Calculated properties

Compound, System, Method, Remark, C44 [GPa], C55 [GPa], C66 [GPa]
"Pca2₁ HfO2 with Zr on 75% of cation sites, the dopants filling neighbouring cation planes one after another along a", "cell and ions relaxed to zero stress, Zr24Hf8O64 cell, single-domain state, 1 along the long axis, 3 along P measured from the fluorite phase", PBEsol, not checked against measurements, 84, 87, 125
polar orthorhombic (Pca21) Hf0.5Zr0.5O2 with Sm on 6.25% of the cation sites and compensating vacancies on 1.56% of the O sites, "zero stress, single Hf15Zr15Sm2O63 SQS, single domain, axis 1 ∥ long axis, axis 3 ∥ P (fluorite reference)", LDA, not checked against measurements, 85, 84, 119
noncentrosymmetric orthorhombic Pca2₁ polymorph of HfO2, "film orientation (001), biaxial strain -3%, domain state: single, tensor axes: 1 = long axis, 3 = P direction from the fluorite reference", r2SCAN, not checked against measurements, 104, 114, 167
polar orthorhombic (Pca21) HfO2 with Ti on 12.5% of the cation sites, "stress-free, one quasi-random Hf28Ti4O64 cell, single domain, axis 1 the long one and 3 along the polarization as counted from fluorite", PBEsol, not checked against measurements, 85, 80, 126
polar orthorhombic (Pca21) ZrO2 with Y on 6.25% of the cation sites and compensating vacancies on 1.56% of the O sites, "single-domain (001) epitaxial film at +2% in-plane biaxial strain, single Zr30Y2O63 SQS, 1 ∥ long axis, 3 ∥ polarization defined relative to the fluorite phase", PBEsol, not checked against measurements, 72, 56, 86
polar orthorhombic (Pca21) ZrO2 with Gd on 18.8% of the cation sites and compensating vacancies on 4.69% of the O sites, "zero stress, single Zr26Gd6O61 SQS, single domain, axis 1 ∥ long axis, axis 3 ∥ P (fluorite reference)", r2SCAN+rVV10, not checked against measurements; the polar phase is strongly distorted; a more distorted form of the stress-free polar phase is lower; linear only in small strains, 65, 56, 72
Ce-doped polar orthorhombic HfO2 (Pca2₁) with Ce on 6.25% of cation sites, "single-domain (111) epitaxial film at +3% in-plane biaxial strain, single Hf30Ce2O64 SQS, 1 ∥ long axis, 3 ∥ polarization defined relative to the fluorite phase", PBEsol, not checked against measurements, 75, 41, 90
polar orthorhombic (Pca21) ZrO2 with Ca on 3.12% of the cation sites and compensating vacancies on 1.56% of the O sites, "single-domain (111) epitaxial film at +3% in-plane biaxial strain, single Zr31CaO63 SQS, 1 ∥ long axis, 3 ∥ polarization defined relative to the fluorite phase", LDA, not checked against measurements, 64, 43, 75
"Sc- and V-codoped o-ZrO2 (Pca2₁), Sc at 6.25% and V at 6.25% of the cation sublattice", "zero stress, single Zr28Sc2V2O64 SQS, single domain, axis 1 ∥ long axis, axis 3 ∥ P (fluorite reference)", r2SCAN, not checked against measurements, 70, 46, 81
"La- and Mo-codoped o-ZrO2 (Pca2₁), La at 6.25% and Mo at 3.12% of the cation sublattice", "zero stress, single Zr29La2MoO64 SQS, single domain, axis 1 ∥ long axis, axis 3 ∥ P (fluorite reference)", r2SCAN+rVV10, not checked against measurements, 81, 73, 109
polar orthorhombic (Pca21) ZrO2 with Be on 9.38% of the cation sites and compensating vacancies on 4.69% of the O sites, "zero stress, single Zr29Be3O61 SQS, single domain, axis 1 ∥ long axis, axis 3 ∥ P (fluorite reference)", r2SCAN+rVV10, not checked against measurements; a more distorted form of the stress-free polar phase is lower, 65, 65, 83
polar orthorhombic (Pca21) Hf0.5Zr0.5O2 with Yb on 6.25% of the cation sites and compensating vacancies on 1.56% of the O sites, "zero stress, single Hf15Zr15Yb2O63 SQS, single domain, axis 1 ∥ long axis, axis 3 ∥ P (fluorite reference)", HSE06, not checked against measurements, 88, 77, 115
polar orthorhombic (Pca21) Hf0.5Zr0.5O2 with Er on 6.25% of the cation sites and compensating vacancies on 1.56% of the O sites, "(111) film at +2% biaxial strain, one quasi-random Hf15Zr15Er2O63 cell, single domain, axis 1 the long one and 3 along the polarization as counted from fluorite", LDA, not checked against measurements, 77, 64, 103
polar orthorhombic (Pca21) HfO2 with Gd on 3.12% of the cation sites and Nb on 3.12% of the cation sites, "stress-free, one quasi-random Hf30GdNbO64 cell, single domain, axis 1 the long one and 3 along the polarization as counted from fluorite", PBEsol, not checked against measurements, 89, 89, 130
"polar orthorhombic (space group No. 29) HfO2 with Sc on 6.25% of cation sites, compensating V_O on 1.56% and uncompensated V_O on 1.56% of O sites", "zero stress, single Hf30Sc2O62 SQS, single domain, axis 1 ∥ long axis, axis 3 ∥ P (fluorite reference)", PBEsol, not checked against measurements, 83, 85, 119
polar o-Hf0.5Zr0.5O2 co-doped with cation-site Ta (3.12%) and anion-site N (1.56%), "zero stress, single Zr16Hf15TaO63N SQS, single domain, axis 1 ∥ long axis, axis 3 ∥ P (fluorite reference)", LDA, not checked against measurements, 91, 98, 137